Computed values

TiN(100) clean surface, reaction SiH(NMe2)3 → SiH(NMe2)2* + NMe2* (dissociative adsorption), slab model with a 1.16 nm² lateral cell / rev-vdW-DF2//r²SCAN+rVV10 (remark: r2SCAN+rVV10 missed its lab check on barriers; its electronic state is in doubt) / activation barrier (from the adsorbed state) 0.21 eV / transition-state energy (relative to the separated reactants) -0.84 eV / reverse barrier 0.05 eV / overall barrier (largest rise from any state to a later one) 0.21 eV
bare WC(0001), ending in W, reaction [C6H5N]H* + Ru(EtCp)2 → [C6H5N]Ru(EtCp)* + EtCpH (Ru(EtCp)2 = bis(ethylcyclopentadienyl)ruthenium) at a full inhibitor layer of aniline (bound by aniline → C6H6N* + ½ H2; 3.4 per nm²), 0.88 nm² cell / optB88-vdW//r²SCAN+rVV10 (remark: not checked against measurements) / transition-state energy (relative to the separated reactants) 0.72 eV / reaction energy (from the separated reactants to the adsorbed products) 0.05 eV / reaction energy (from the separated reactants to the separated products) 1.71 eV
m-HfO$_2$, native Hf interstitial (Hf$_\text{i}$), charge 0, atom: O with 4 Hf at 2.08 to 2.30 Å, 3.2 Å from the defect / HSE06 ΔSCF on r²SCAN geometries (remark: such values missed their lab check) / core-level O 1s binding-energy shift (relative to the same site in the perfect crystal) -0.47 eV / core-level O 1s binding-energy shift (relative to the mean over O's sites in the perfect crystal) -0.21 eV
clean Mo(110) surface, reaction MoOF4 → MoOF3* + F* at a full inhibitor layer of aniline (bound by aniline → C6H6N* + ½ H2; 2.6 per nm²), 1.54 nm² of surface per supercell / r²SCAN+rVV10 (remark: not checked against measurements; the inhibitors move aside, over an unknown barrier) / reaction energy (from the separated reactants to the adsorbed products) -1.64 eV
gas-phase ion-pair formation e⁻ + AsH2(OSiMe3) → AsH2⁻ + OSiMe3⁺ (rearranged) + e⁻ / B2GP-PLYP-D3(BJ)//ωB97X-D3(BJ) (remark: not checked against measurements) / thermochemical threshold energy at 0 K 8.27 eV
transfer of one hydrogen atom from adsorbed CHOH to the Mo/N-terminated β-Mo$_2$N(001) surface to leave adsorbed COH / harmonic transition-state theory on r²SCAN+rVV10//rev-vdW-DF2 (remark: the same calculation in rev-vdW-DF2 missed its lab check on barriers; only an estimate, as no saddle converged) / log10 of the backward rate constant in s⁻¹ (300 °C, per site at unit coverages) 5.5
clean Si(100) surface in the p(2×2) buckled-dimer reconstruction, etch step (*Si)2(*SiI)SiI → the surface without it + SiI2(g) (SiI2 leaving, with its neighbour's I; once the site has reacted with 1 I2), periodic surface cell, 1.18 nm² in area / r²SCAN+rVV10 (remark: for the first to leave a perfect terrace) / zero-point correction to the reaction energy (to the separated products) -0.12 eV
cubic CoSi$_2$ (Fm$\bar{3}$m), fluorite structure, [111] tension at a constant hydrostatic pressure of 4 GPa, other stress components relaxed, stress and strain relative to the hydrostatic state / r²SCAN (remark: the structure may change to another form before the highest stress) / lowest phonon frequency (over a small supercell's wavevectors without the translations, negative if imaginary, at 17.5% tensile strain) 2.49 THz / lowest phonon frequency (over a small supercell's wavevectors without the translations, negative if imaginary, at 22.5% tensile strain) 1.01 THz